First-principles data

Ag2FeInO4 (P-3m1) by r2SCAN+U → mean Ag on-site force constant 128 N/m, mean Fe on-site force constant 180 N/m, mean In on-site force constant 312 N/m, mean O on-site force constant 188 N/m
Ba$_{3}$(PSe$_{4}$)(PO$_{4}$) (P$\bar{1}$) by r²SCAN → mean Ba on-site force constant 73 N/m, mean P on-site force constant 642 N/m, mean O on-site force constant 300 N/m, mean Se on-site force constant 109 N/m
InGa$_{3}$N$_{4}$ (Cm) by r²SCAN → mean In on-site force constant 304 N/m, mean Ga on-site force constant 271 N/m, mean N on-site force constant 281 N/m
CaZn (Cmcm) by r²SCAN → mean Ca on-site force constant 48 N/m, mean Zn on-site force constant 48 N/m
LiHoSe$_{2}$ (R$\bar{3}$m) by r²SCAN → mean Li on-site force constant 14 N/m, mean Ho on-site force constant 127 N/m, mean Se on-site force constant 93 N/m
CuMg(SeO4)2 (P21/c) by r²SCAN → mean Cu on-site force constant 201 N/m, mean Mg on-site force constant 152 N/m, mean Se on-site force constant 937 N/m, mean O on-site force constant 278 N/m
HoAsSe (Pnma) by r²SCAN → mean Ho on-site force constant 123 N/m, mean As on-site force constant 100 N/m, mean Se on-site force constant 119 N/m
LaRhSi2 (Cmcm) by r²SCAN → mean La on-site force constant 113 N/m, mean Rh on-site force constant 168 N/m, mean Si on-site force constant 113 N/m
Bi$_{2}$GeSe$_{4}$ (R$\bar{3}$m) by r2SCAN+rVV10 → mean Bi on-site force constant 89 N/m, mean Ge on-site force constant 37 N/m, mean Se on-site force constant 72 N/m
CdHPO$_{3}$ (cadmium phosphite) (R$\bar{3}$) by r²SCAN → mean Cd on-site force constant 130 N/m, mean H on-site force constant 155 N/m, mean P on-site force constant 960 N/m, mean O on-site force constant 328 N/m
AlSiO$_{3}$(OH) (P2$_{1}$/c) by r²SCAN → mean Al on-site force constant 350 N/m, mean H on-site force constant 218 N/m, mean Si on-site force constant 532 N/m, mean O on-site force constant 372 N/m
Er$_{2}$O$_{2}$Se (erbium oxyselenide) (P$\bar{3}$m1) by r²SCAN → mean Er on-site force constant 219 N/m, mean O on-site force constant 175 N/m, mean Se on-site force constant 123 N/m
Ca$_{4}$As$_{2}$Se (Fd$\bar{3}$m) by r2SCAN+rVV10 → mean Ca on-site force constant 79 N/m, mean As on-site force constant 104 N/m, mean Se on-site force constant 61 N/m
Y$_{6}$MoO$_{12}$ (R$\bar{3}$) by r²SCAN → mean Y on-site force constant 239 N/m, mean Mo on-site force constant 474 N/m, mean O on-site force constant 184 N/m
Sr$_{2}$YAlS$_{5}$ (Cmc2$_{1}$) by r²SCAN → mean Sr on-site force constant 72 N/m, mean Y on-site force constant 152 N/m, mean Al on-site force constant 193 N/m, mean S on-site force constant 112 N/m
Ca3Al2N4 (C2/c) by r²SCAN → mean Ca on-site force constant 129 N/m, mean Al on-site force constant 339 N/m, mean N on-site force constant 211 N/m